According to PET-MAD-S 1.6 (machine-learned potential), triclinic CuPS₃ (space group P1) has a relative energy vs. the C2/m ordering with 57% heteroatomic pairs of 75.54 meV atom⁻¹.